First-principles data

[HSE06 hybrid DFT] substitutional Ti on the Si site with added H near the Si₄O₅N₂/Si(001) interface, z = 3.1 Å into Si, with z = 0 at interface 1 (remark: one site in one model; not checked against measurements): binding energy (positive if bound) relative to interstitial H 5.5 Å into the Si (Fermi level at mid-gap of Si) = 1.14 eV, binding energy (positive if bound) relative to interstitial H 5.5 Å into the Si (Fermi level at the CBM of Si) = 1.05 eV